Crystal	Symmetry	System	Method	Remark	Formation energy [eV]
InAl2BP4	R3m	neutral B vacancy, 32-atom cell, from the pure elements	MACE-MPA-0 (machine-learned potential)	-	-0.36
Ag$_{2}$SrSi$_{2}$	I4/mmm, tetragonal	neutral antisite Ag on the Si sublattice, 25-atom supercell, referenced to the pure elements	LDA	doubtful: it includes the strain energy of another functional's geometry	0.77